First-principles data

## Ta2Se3 (P21/m), -0.75% biaxial strain in the (100) plane
MS-PBEl results
calculated energy band gap: 0.00 eV

## ZnSbP (R3m, #160)
TASK results
calculated energy band gap: 0.00 eV

## Fe2Ni3Cu (P4/mmm), -1.5% biaxial strain in the (110) plane
r²SCAN results
calculated energy band gap: 0.00 eV

## In4SnC2Se (P-6m2, #187)
TM results
calculated energy band gap: 0.00 eV